At the v2-sregTM level, NaCl-type zinc(II) selenide shows a DOS near EF (about ±0.4 eV) of 0.314 states/eV per atom.
At the PBEsol level, orthorhombic Hf3Zr3Ru4Ir2 (Pmma) (superlattice with 2/2 periodicity) shows an incompressibility of 207 GPa.
According to r2SCAN, TaNbGaC (Pm) (1 + 1 superlattice) has a ρ of 10.33 g/cm^3, an average nearest-neighbor distance ⟨dNN⟩ of 2.334 angstrom, a cell length a of 5.375 angstrom, a b-axis lattice constant of 3.101 angstrom, a c lattice constant of 7.088 angstrom and a β angle of the conventional unit cell of 104.6 degrees.
At the HSE06 level, SrAgIn2Sn (I4mm) shows a formation energy per atom of -0.40 eV/atom.
At the SevenNet-0 (machine-learned potential) level, orthorhombic Ta2Nb2FePt (Cmmm) (superlattice with 2/2 periodicity) shows a formation energy per atom of -0.33 eV/atom.
According to HSEsol, trigonal Rb2Zn2AsP (P-3m1) (superlattice with 2/2 periodicity) has a V/N of 26.7 Å³/atom.
According to HSE06+D3(BJ), rhombohedral tantalum diselenide (R-3m) has a DOS near EF (about ±0.4 eV) of 0.381 states/eV per atom.
According to AM05, orthorhombic Ta2Zn3Pt3 (Pmm2) (superlattice with 1/1 periodicity) (remark: doubtful: it includes the strain energy of another functional's geometry) has a formation energy per atom of -0.37 eV/atom.
At the MACE-MPA-0 (machine-learned potential) level, monoclinic Y2Si3Ge3 (C2/m) (superlattice with 2/2 periodicity) shows an incompressibility of 67 GPa.
According to rVV10, trigonal HfTiS4 (P-3m1) (superlattice with 1/1 periodicity) (remark: doubtful: the gap is so narrow that the bands may be inverted) has a harmonic mean of the directional hole effective masses of 0.602 mₑ.
At the vdW-DF2 level, orthorhombic ZrTiPt2Si4 (Amm2) (superlattice with 1/1 periodicity) shows a DOS near EF (about ±0.4 eV) of 0.323 states/eV per atom.
According to r²SCAN+rVV10, monoclinic NaLiTi2S4 (P2_1/m) (superlattice with 2/2 periodicity) has a DOS near EF (about ±0.4 eV) of 0.477 states/eV per atom.
At the PBEsol level, tetragonal Cs2PtH2 (I4/mmm) shows a CBM effective mass of 0.38 mₑ.
At the PBEsol level, NaLiPbGeBr3Cl3 (R3) (1 + 1 superlattice) shows a V/N of 27.0 Å³/atom.
According to r2SCAN, GeSi3 (I-42d) has a harmonic mean of the directional hole effective masses of 0.192 mₑ.
According to PBEsol, CoSi (C2/m) has a V/N of 11.5 Å³/atom.